Calculated properties

Formula	System	Method	Remark	Result
gaseous GeH2	name: germylene	CCSD(T)//ωB97X-D3(BJ)	not checked against measurements	adiabatic ionization energy (cation is a weakly bound complex of fragments) 8.89 eV; electron affinity (vertical) 1.03 eV; AEA 1.06 eV; anion VDE 1.05 eV
gaseous GeHF3	name: trifluorogermane	r2SCAN-D4//ωB97X-D3(BJ)	not checked against measurements	adiabatic ionization potential 12.94 eV; AEA 0.74 eV; anion VDE 2.92 eV
gaseous AlMe(nPr)	name: methyl(propyl)aluminium	r2SCAN-D4//ωB97X-D3(BJ)	-	adiabatic ionization potential 5.95 eV
gaseous VH4	name: vanadium tetrahydride	B2GP-PLYP-D3(BJ)//ωB97X-D3(BJ)	not checked against measurements; spin-contaminated	IP_ad (cation rearranges during geometry optimization) 6.43 eV; anion VDE 2.77 eV
gaseous AlClBr	name: bromochloroaluminium	CCSD(T)//ωB97X-D3(BJ)	-	adiabatic ionization potential 7.68 eV
gaseous WMe3	name: trimethyltungsten	B2GP-PLYP-D3(BJ)//ωB97X-D3(BJ)	not checked against measurements; a ground state's spin is unsure	adiabatic ionization potential 6.86 eV
gaseous Lu	name: lutetium atom	ωB97M-V//ωB97X-D3(BJ)	not checked against measurements; an atom's spin-orbit lowering may be too small	adiabatic ionization potential 5.27 eV
gaseous SnCl(NEtMe)	name: chloro(ethylmethylamido)tin	ωB97M-V//ωB97X-D3(BJ)	not checked against measurements	adiabatic ionization potential 7.76 eV